{"formula": "V2NbTaO10", "sg": "Pm", "case": "+1% biaxial strain parallel to (100)", "xc": "GLLB-SC", "computed band gap [eV]": 2.73}
{"formula": "NaCl-type SnSe", "measured": "SnSe (Pnma): band gap 0.92 eV (single crystal, grown by chemical vapour transport)", "xc": "GW (G₀W₀@PBE)", "remark": "doubtful: the step to a band edge, which was taken from another method's bands, may not hold here", "computed band gap [eV]": 0.23}
{"formula": "ZrHfSi2O8", "sg": "I-4m2", "case": "+1% biaxial strain parallel to (110)", "xc": "GGA-PBE", "computed band gap [eV]": 4.60}
{"formula": "Zr2LaKO6", "sg": "Imm2", "xc": "HSE06@PBE", "computed band gap [eV]": 5.66}